First-principles data

| Crystal | Space group | Functional | Result |
|---|---|---|---|
| Al$_{2}$Si$_{2}$O$_{7}$ | C2/c, No. 15 | PBEsol | minimum interatomic distance 1.598 angstrom |
| Sn$_{2}$Nb$_{3}$Ta$_{3}$ | Pmm2, No. 25 | PET-OMat-S (machine-learned potential) | formation energy -0.11 eV atom⁻¹ |